Task: estimate the r²SCAN+rVV10 result for CsKTiS₃ (C2/c).
Answer: effective mass of electrons 5.20 mₑ

Q: What does r²SCAN+U+rVV10 give for RbTlMnBr4 (P21/m)?
A: The effective mass of electrons is 0.96 mₑ.